Relaxed structures from a DFT study of Sr on Hf's site next to Sr on Hf's site in HfO2 (Pca21)

They can include metastable forms and reference structures, such as a clean host or a free molecule. Learned potentials proposed many of the starting structures, and made any amorphous part.

A periodic cell (Hf46O96Sr2, charge -2), relaxed in DD-r2SCAN (21.2% exact exchange):
144
Lattice="-5.2256 -10.0338 5.043 -5.2256 5.0169 -10.086 5.2256 -5.0169 -10.086" pbc="T T T"
Hf -0.169 -1.164 -17.658
O -1.347 -4.796 -16.395
O -1.382 0.231 -16.359
O -0.705 -2.142 -15.823
Hf -2.43 -6.152 -15.133
Hf 0.173 -3.843 -15.149
Hf -2.423 -1.127 -15.116
O -3.827 -0.198 -13.874
O -3.849 -5.222 -13.811
O -1.22 -4.8 -13.847
O -1.215 0.205 -13.846
O -1.907 -7.177 -13.311
O -4.514 -2.851 -13.277
O 0.661 -2.902 -13.31
O -1.92 -2.142 -13.284
O -4.479 -7.831 -13.032
Hf 2.467 -3.919 -12.735
Hf -2.797 -8.875 -12.588
Hf -0.187 -6.193 -12.593
Hf -2.779 -3.849 -12.587
Hf -0.151 -1.184 -12.617
Hf -2.774 1.165 -12.586
Hf -5.39 -6.169 -12.53
O 3.679 -5.025 -11.474
O -1.365 -9.836 -11.388
O 1.135 -5.089 -11.35
O -4.022 -10.223 -11.319
O -4.013 -5.199 -11.297
O -1.446 -4.845 -11.318
O -3.991 -0.22 -11.35
O -1.379 0.169 -11.345
O 2.134 -2.732 -10.901
O -0.69 -7.149 -10.753
O -3.276 -2.869 -10.761
O -5.899 -2.157 -10.82
O -0.596 -2.181 -10.788
O -3.268 2.099 -10.75
O -3.257 -7.929 -10.673
O -5.901 -7.15 -10.726
Hf -2.448 -11.195 -10.115
Hf -5.053 -8.869 -10.07
Hf 0.158 -8.882 -10.074
Hf 2.764 -6.21 -10.075
Hf -5.065 -3.833 -10.064
Hf -2.422 -1.168 -10.086
Hf -5.041 1.163 -10.082
Hf -2.469 -6.218 -10.046
Hf 0.067 -3.922 -10.029
O -1.367 -9.702 -8.908
O -3.873 -10.269 -8.798
O -3.844 -5.211 -8.81
O 1.331 -5.223 -8.836
O -6.446 -4.835 -8.826
O -1.241 -4.829 -8.807
O -3.797 -0.222 -8.833
O -6.384 0.164 -8.826
O -1.206 0.175 -8.841
O 3.855 -4.918 -8.737
O -2.015 -12.365 -8.566
O -7.136 -7.191 -8.258
O 3.326 -7.238 -8.292
O -4.517 -2.867 -8.265
O 0.752 -2.821 -8.35
O -7.106 -2.178 -8.328
O -1.886 -2.193 -8.294
O -4.541 2.137 -8.278
O -4.522 -7.885 -8.239
O 0.672 -7.874 -8.248
O -1.946 -7.111 -8.176
Sr -0.128 -11.263 -7.558
Hf -2.776 -8.869 -7.578
Hf -5.401 -6.182 -7.565
Hf -8.022 -3.886 -7.593
Hf -2.793 -3.86 -7.553
Hf 2.452 -3.853 -7.586
Hf -5.385 -1.176 -7.562
Hf -0.173 -1.166 -7.566
Hf -2.79 1.18 -7.581
Hf 2.455 -8.864 -7.54
Hf -0.162 -6.201 -7.526
O -9.102 -5.346 -6.391
O -4.012 -10.192 -6.277
O -3.997 -5.223 -6.307
O 1.228 -5.168 -6.317
O -6.571 -4.794 -6.301
O -1.389 -4.802 -6.301
O -3.994 -0.206 -6.317
O -1.417 0.163 -6.345
O 1.329 -10.088 -6.176
O -1.407 -9.723 -6.181
O -1.671 -12.495 -5.988
O -8.485 -2.683 -5.95
O 1.904 -7.769 -5.754
O -5.933 -7.156 -5.769
O -3.312 -2.881 -5.771
O 1.916 -2.848 -5.766
O -0.686 -2.176 -5.79
O -3.365 2.172 -5.834
O -3.315 -7.868 -5.704
O -0.672 -7.116 -5.694
O -5.885 -2.122 -5.731
Sr 0.088 -13.798 -5.051
Hf -7.698 -6.157 -5.056
Hf -5.072 -3.845 -5.052
Hf -2.44 -1.197 -5.075
Hf -5.089 -8.806 -5.036
Hf 0.21 -8.815 -5.016
Hf -2.447 -6.172 -5.044
Hf 0.17 -3.845 -5.031
Hf -2.494 -10.912 -4.926
O -3.833 -5.19 -3.802
O -6.456 -4.817 -3.809
O -1.215 -4.83 -3.793
O -3.843 -0.244 -3.816
O -1.224 0.113 -3.849
O -3.881 -10.148 -3.725
O -1.223 -9.78 -3.725
O -9.021 -5.283 -3.703
O -1.871 -12.17 -3.282
O -7.112 -7.205 -3.262
O -1.896 -2.223 -3.3
O -4.52 -7.84 -3.235
O -1.918 -7.139 -3.209
O -4.542 -2.857 -3.229
O 0.689 -2.922 -3.19
Hf -2.791 -8.788 -2.456
Hf -5.407 -6.162 -2.539
Hf -0.161 -6.164 -2.527
Hf -2.793 -3.847 -2.531
Hf -0.154 -1.189 -2.52
O -4.012 -10.214 -1.281
O -4.006 -5.215 -1.283
O -1.385 -4.809 -1.27
O -1.408 -9.821 -1.231
O -5.923 -7.181 -0.774
O -3.348 -2.821 -0.769
O -3.308 -7.851 -0.707
O -0.681 -2.183 -0.685
Hf -2.453 -11.21 0.005
Hf -5.075 -8.877 -0.017
Hf -2.416 -6.16 0.003
O -3.855 -10.381 1.204
O -3.711 -5.076 1.177
O -4.484 -8.139 1.725

A periodic cell (Hf46O96Sr2, net moment 2 μB), relaxed in r2SCAN:
144
Lattice="-5.2462 -10.0603 5.0588 -5.2462 5.0301 -10.1176 5.2462 -5.0301 -10.1176" pbc="T T T"
Hf -0.174 -1.18 -17.71
O -1.353 -4.809 -16.45
O -1.392 0.233 -16.399
O -0.7 -2.149 -15.869
Hf -2.436 -6.156 -15.186
Hf 0.177 -3.872 -15.249
Hf -2.436 -1.135 -15.168
O -3.849 -5.23 -13.863
O -1.194 -4.78 -13.885
O -3.838 -0.183 -13.914
O -1.24 0.243 -13.882
O -1.921 -7.189 -13.375
O 0.753 -2.851 -13.376
O -4.515 -2.847 -13.333
O -1.876 -2.154 -13.329
O -4.501 -7.845 -13.063
Hf 2.454 -4.052 -12.715
Hf -2.813 -8.885 -12.639
Hf -5.414 -6.173 -12.582
Hf -0.209 -6.228 -12.635
Hf -2.789 -3.856 -12.627
Hf -0.176 -1.107 -12.639
Hf -2.796 1.184 -12.627
O 3.69 -5.07 -11.463
O -4.051 -10.243 -11.359
O -1.391 -9.863 -11.426
O 1.117 -5.103 -11.396
O -1.465 -4.865 -11.352
O -4.012 -0.22 -11.395
O -1.384 0.179 -11.38
O -4.036 -5.214 -11.336
O 2.166 -2.771 -10.924
O -5.933 -2.171 -10.854
O -0.703 -7.183 -10.796
O -5.946 -7.146 -10.752
O -3.292 -2.873 -10.802
O -0.591 -2.193 -10.844
O -3.278 2.089 -10.766
O -3.282 -7.951 -10.706
Hf -2.525 -11.173 -10.195
Hf -5.087 -8.876 -10.109
Hf 0.146 -8.915 -10.105
Hf 2.768 -6.267 -10.063
Hf -2.484 -6.237 -10.079
Hf 0.052 -3.935 -10.053
Hf -5.08 -3.846 -10.102
Hf -2.435 -1.175 -10.124
Hf -5.067 1.144 -10.115
O -1.39 -9.761 -8.938
O 1.335 -5.247 -8.867
O -3.821 -0.243 -8.869
O -6.424 0.149 -8.859
O -1.213 0.168 -8.871
O -3.915 -10.272 -8.837
O -3.855 -5.232 -8.833
O -1.249 -4.85 -8.829
O -6.458 -4.841 -8.837
O 3.875 -4.947 -8.747
O -2.273 -12.373 -8.531
O 0.755 -2.837 -8.381
O -4.555 -7.904 -8.256
O 0.671 -7.908 -8.283
O 3.341 -7.281 -8.309
O -7.196 -7.164 -8.273
O -4.549 -2.882 -8.289
O -7.186 -2.183 -8.349
O -1.895 -2.208 -8.33
O -4.566 2.13 -8.307
O -1.954 -7.143 -8.203
Sr -0.146 -11.329 -7.621
Hf -2.786 -8.891 -7.598
Hf 2.447 -8.913 -7.576
Hf -5.407 -6.204 -7.58
Hf -2.807 -3.878 -7.578
Hf 2.467 -3.866 -7.614
Hf -5.412 -1.191 -7.599
Hf -0.172 -1.19 -7.613
Hf -2.815 1.174 -7.628
Hf -0.164 -6.225 -7.55
Hf -7.95 -3.892 -7.534
O -9.118 -5.385 -6.397
O -4.008 -0.219 -6.351
O -1.414 0.182 -6.368
O -4.026 -10.218 -6.289
O -4.011 -5.24 -6.318
O 1.235 -5.188 -6.337
O -6.588 -4.815 -6.292
O -1.392 -4.812 -6.322
O 1.313 -10.147 -6.223
O -1.398 -9.774 -6.226
O -1.644 -12.534 -6.029
O -8.523 -2.686 -5.963
O -3.375 2.178 -5.868
O 1.921 -7.807 -5.777
O -5.952 -7.18 -5.769
O -3.322 -2.891 -5.782
O 1.93 -2.845 -5.786
O -0.692 -2.171 -5.811
O -5.918 -2.144 -5.768
O -3.319 -7.893 -5.7
O -0.673 -7.142 -5.712
Hf -2.447 -6.185 -5.059
Hf -5.078 -3.855 -5.054
Hf 0.176 -3.854 -5.062
Hf -2.448 -1.212 -5.095
Sr 0.092 -13.847 -5.049
Hf -5.1 -8.827 -5.032
Hf 0.217 -8.845 -5.047
Hf -7.728 -6.196 -5.049
Hf -2.494 -10.954 -4.948
O -1.254 0.144 -3.853
O -3.848 -5.221 -3.801
O -6.471 -4.834 -3.809
O -1.21 -4.829 -3.803
O -3.88 -0.261 -3.834
O -3.883 -10.179 -3.731
O -1.221 -9.8 -3.744
O -9.049 -5.302 -3.702
O -1.873 -12.209 -3.3
O -1.913 -2.21 -3.299
O -4.565 -7.881 -3.187
O -7.138 -7.223 -3.224
O -1.935 -7.155 -3.207
O -4.562 -2.873 -3.234
O 0.71 -2.861 -3.241
Hf -2.797 -8.812 -2.463
Hf -5.428 -6.166 -2.536
Hf -0.162 -6.183 -2.543
Hf -2.802 -3.857 -2.54
Hf -0.171 -1.191 -2.487
O -4.029 -10.277 -1.28
O -4.031 -5.234 -1.283
O -1.396 -4.823 -1.278
O -1.425 -9.844 -1.227
O -3.366 -2.843 -0.763
O -3.359 -7.89 -0.677
O -0.68 -2.208 -0.69
O -5.959 -7.166 -0.633
Hf -5.138 -8.938 -0.12
Hf -2.447 -11.24 0.006
Hf -2.432 -6.178 -0.021
O -3.898 -10.253 1.24
O -3.747 -5.125 1.177
O -4.585 -8.352 1.828

A periodic cell (Hf46O96Sr2, charge -1, net moment 1 μB), relaxed in r2SCAN:
144
Lattice="-5.2462 -10.0603 5.0588 -5.2462 5.0301 -10.1176 5.2462 -5.0301 -10.1176" pbc="T T T"
Hf -0.176 -1.17 -17.709
O -1.353 -4.807 -16.446
O -1.393 0.238 -16.404
O -0.707 -2.145 -15.868
Hf -2.434 -6.153 -15.177
Hf 0.175 -3.85 -15.2
Hf -2.436 -1.129 -15.162
O -3.864 -5.238 -13.855
O -1.224 -4.81 -13.891
O -3.838 -0.177 -13.913
O -1.218 0.217 -13.884
O -1.919 -7.201 -13.362
O 0.669 -2.904 -13.359
O -4.532 -2.854 -13.327
O -1.93 -2.144 -13.324
O -4.503 -7.852 -13.059
Hf 2.467 -3.936 -12.781
Hf -0.153 -1.188 -12.656
Hf -2.809 -8.898 -12.624
Hf -5.415 -6.181 -12.575
Hf -0.194 -6.211 -12.632
Hf -2.793 -3.857 -12.628
Hf -2.782 1.172 -12.626
O 3.681 -5.035 -11.505
O -1.378 -9.867 -11.417
O 1.132 -5.108 -11.386
O -1.461 -4.86 -11.354
O -4.015 -0.217 -11.392
O -1.387 0.171 -11.382
O -4.044 -10.256 -11.348
O -4.037 -5.216 -11.33
O 2.145 -2.738 -10.953
O -5.931 -2.17 -10.854
O -0.695 -7.177 -10.791
O -3.292 -2.874 -10.798
O -0.595 -2.19 -10.823
O -3.281 2.092 -10.777
O -3.275 -7.952 -10.701
O -5.938 -7.158 -10.746
Hf -2.467 -11.222 -10.145
Hf -5.072 -8.898 -10.104
Hf 0.154 -8.912 -10.105
Hf -2.476 -6.239 -10.078
Hf 2.763 -6.231 -10.101
Hf 0.063 -3.94 -10.064
Hf -5.077 -3.843 -10.098
Hf -2.432 -1.17 -10.126
Hf -5.068 1.16 -10.117
O -1.359 -9.751 -8.926
O 1.338 -5.244 -8.861
O -3.818 -0.231 -8.867
O -6.415 0.156 -8.858
O -1.211 0.17 -8.872
O -3.881 -10.301 -8.822
O -3.847 -5.23 -8.832
O 3.871 -4.935 -8.759
O -6.445 -4.847 -8.835
O -1.242 -4.848 -8.831
O -1.997 -12.421 -8.604
O 0.755 -2.836 -8.383
O -7.18 -2.181 -8.353
O -4.543 -7.914 -8.26
O 0.674 -7.903 -8.276
O 3.338 -7.266 -8.32
O -7.184 -7.177 -8.279
O -4.549 -2.876 -8.287
O -1.901 -2.204 -8.326
O -4.566 2.141 -8.307
O -1.951 -7.142 -8.202
Sr -0.102 -11.338 -7.595
Hf -2.776 -8.904 -7.6
Hf 2.46 -8.894 -7.572
Hf -5.398 -6.214 -7.584
Hf -2.804 -3.875 -7.577
Hf 2.463 -3.864 -7.613
Hf -5.407 -1.176 -7.59
Hf -0.176 -1.19 -7.613
Hf -2.818 1.182 -7.621
Hf -0.162 -6.223 -7.549
Hf -7.94 -3.89 -7.536
O -9.117 -5.381 -6.397
O -1.426 0.175 -6.375
O -4.026 -10.223 -6.291
O -4.013 -5.245 -6.319
O 1.229 -5.178 -6.333
O -6.582 -4.82 -6.294
O -1.398 -4.816 -6.321
O -4.014 -0.217 -6.341
O 1.332 -10.127 -6.204
O -1.389 -9.774 -6.22
O -1.651 -12.525 -5.999
O -8.531 -2.677 -5.977
O -3.372 2.171 -5.856
O 1.915 -7.792 -5.776
O -5.952 -7.187 -5.783
O -3.325 -2.895 -5.784
O 1.928 -2.838 -5.789
O -0.697 -2.18 -5.822
O -5.924 -2.149 -5.77
O -3.315 -7.898 -5.711
O -0.674 -7.141 -5.709
Sr 0.096 -13.848 -5.057
Hf -7.728 -6.195 -5.055
Hf -2.45 -6.19 -5.06
Hf -5.078 -3.853 -5.055
Hf 0.172 -3.846 -5.056
Hf -2.455 -1.209 -5.092
Hf -5.103 -8.839 -5.049
Hf 0.216 -8.843 -5.041
Hf -2.496 -10.941 -4.944
O -1.23 0.096 -3.88
O -3.841 -5.209 -3.808
O -6.477 -4.83 -3.813
O -1.206 -4.836 -3.803
O -3.863 -0.252 -3.83
O -3.889 -10.181 -3.725
O -1.228 -9.794 -3.737
O -9.051 -5.302 -3.703
O -1.88 -12.202 -3.289
O -7.14 -7.23 -3.257
O -1.906 -2.229 -3.306
O -4.549 -7.871 -3.223
O -1.938 -7.151 -3.201
O -4.56 -2.865 -3.237
O 0.717 -2.857 -3.243
Hf -5.426 -6.168 -2.554
Hf -2.806 -8.807 -2.457
Hf -0.16 -6.182 -2.542
Hf -2.802 -3.855 -2.539
Hf -0.174 -1.179 -2.498
O -4.047 -10.261 -1.272
O -4.024 -5.234 -1.286
O -1.39 -4.816 -1.277
O -1.428 -9.849 -1.223
O -5.936 -7.186 -0.761
O -3.359 -2.837 -0.765
O -3.353 -7.885 -0.674
O -0.683 -2.188 -0.693
Hf -5.162 -8.923 -0.115
Hf -2.443 -11.243 0.007
Hf -2.428 -6.175 -0.022
O -3.869 -10.261 1.248
O -3.731 -5.114 1.18
O -4.565 -8.37 1.817

A periodic cell (Hf46O96Sr2, charge -2), relaxed in r2SCAN:
144
Lattice="-5.2462 -10.0603 5.0588 -5.2462 5.0301 -10.1176 5.2462 -5.0301 -10.1176" pbc="T T T"
Hf -0.172 -1.168 -17.715
O -1.357 -4.808 -16.444
O -1.391 0.234 -16.408
O -0.706 -2.149 -15.874
Hf -2.44 -6.169 -15.182
Hf 0.174 -3.853 -15.199
Hf -2.432 -1.129 -15.165
O -3.861 -5.238 -13.851
O -1.221 -4.813 -13.888
O -3.837 -0.2 -13.915
O -1.215 0.206 -13.887
O -1.917 -7.198 -13.353
O 0.662 -2.909 -13.355
O -4.533 -2.857 -13.318
O -1.928 -2.149 -13.326
O -4.497 -7.851 -13.072
Hf 2.475 -3.93 -12.777
Hf -0.151 -1.189 -12.658
Hf -2.808 -8.898 -12.629
Hf -5.413 -6.185 -12.571
Hf -0.189 -6.21 -12.634
Hf -2.79 -3.86 -12.628
Hf -2.785 1.168 -12.627
O 3.691 -5.037 -11.509
O -4.042 -10.252 -11.354
O -1.373 -9.86 -11.423
O 1.136 -5.102 -11.385
O -1.457 -4.858 -11.352
O -4.011 -0.223 -11.383
O -1.387 0.169 -11.379
O -4.033 -5.215 -11.329
O 2.136 -2.734 -10.944
O -5.919 -2.162 -10.853
O -5.922 -7.169 -10.757
O -0.691 -7.168 -10.786
O -3.286 -2.876 -10.794
O -0.592 -2.188 -10.821
O -3.278 2.104 -10.782
O -3.268 -7.95 -10.706
Hf -2.459 -11.225 -10.15
Hf -5.073 -8.893 -10.103
Hf 0.158 -8.906 -10.109
Hf -2.479 -6.235 -10.079
Hf 2.774 -6.226 -10.11
Hf 0.066 -3.934 -10.06
Hf -5.083 -3.843 -10.099
Hf -2.431 -1.17 -10.119
Hf -5.06 1.167 -10.116
O -1.371 -9.723 -8.937
O 1.34 -5.24 -8.862
O -6.468 -4.846 -8.853
O -3.808 -0.225 -8.859
O -6.405 0.167 -8.852
O -1.207 0.178 -8.868
O -3.884 -10.299 -8.825
O -3.856 -5.227 -8.835
O 3.873 -4.929 -8.761
O -1.244 -4.842 -8.831
O -2.025 -12.396 -8.592
O 0.751 -2.832 -8.371
O -7.137 -2.183 -8.354
O -4.541 -7.904 -8.264
O 0.671 -7.897 -8.271
O 3.336 -7.258 -8.318
O -7.165 -7.21 -8.282
O -4.538 -2.874 -8.291
O -1.896 -2.199 -8.319
O -4.562 2.143 -8.304
O -1.955 -7.13 -8.199
Sr -0.129 -11.289 -7.586
Hf -2.788 -8.892 -7.605
Hf 2.465 -8.887 -7.565
Hf -5.424 -6.198 -7.591
Hf -0.163 -6.219 -7.551
Hf -8.054 -3.898 -7.622
Hf -2.806 -3.87 -7.578
Hf 2.46 -3.863 -7.611
Hf -5.408 -1.18 -7.588
Hf -0.175 -1.169 -7.592
Hf -2.802 1.184 -7.608
O -9.14 -5.364 -6.41
O -1.427 0.165 -6.363
O -4.03 -10.217 -6.296
O -4.017 -5.239 -6.325
O 1.229 -5.184 -6.335
O -6.6 -4.804 -6.32
O -1.398 -4.811 -6.319
O -4.014 -0.209 -6.335
O 1.33 -10.116 -6.194
O -1.413 -9.74 -6.204
O -1.661 -12.52 -6
O -8.517 -2.69 -5.972
O -3.376 2.177 -5.852
O 1.915 -7.789 -5.771
O -5.955 -7.176 -5.786
O -3.324 -2.887 -5.788
O 1.926 -2.857 -5.781
O -0.686 -2.181 -5.806
O -3.326 -7.886 -5.719
O -0.671 -7.133 -5.71
O -5.907 -2.129 -5.75
Sr 0.093 -13.838 -5.067
Hf -5.108 -8.83 -5.054
Hf -7.726 -6.173 -5.075
Hf -2.455 -6.187 -5.062
Hf -5.092 -3.855 -5.071
Hf -2.449 -1.2 -5.093
Hf 0.213 -8.836 -5.034
Hf 0.171 -3.855 -5.049
Hf -2.5 -10.935 -4.945
O -1.224 0.114 -3.86
O -3.845 -5.206 -3.812
O -6.478 -4.829 -3.82
O -1.216 -4.841 -3.803
O -3.855 -0.248 -3.826
O -3.894 -10.179 -3.734
O -1.223 -9.803 -3.738
O -9.053 -5.298 -3.714
O -1.883 -12.201 -3.287
O -7.143 -7.224 -3.27
O -1.906 -2.229 -3.309
O -4.542 -7.861 -3.244
O -1.928 -7.158 -3.217
O -4.563 -2.865 -3.238
O 0.689 -2.93 -3.198
Hf -2.804 -8.811 -2.466
Hf -5.43 -6.178 -2.55
Hf -0.162 -6.18 -2.537
Hf -2.805 -3.857 -2.541
Hf -0.155 -1.192 -2.531
O -4.033 -10.244 -1.283
O -4.026 -5.231 -1.285
O -1.395 -4.819 -1.272
O -1.417 -9.845 -1.234
O -5.944 -7.199 -0.773
O -3.36 -2.828 -0.771
O -3.319 -7.871 -0.709
O -0.68 -2.187 -0.685
Hf -2.462 -11.24 0.001
Hf -5.094 -8.9 -0.022
Hf -2.424 -6.176 0
O -3.865 -10.414 1.209
O -3.721 -5.09 1.182
O -4.503 -8.163 1.73
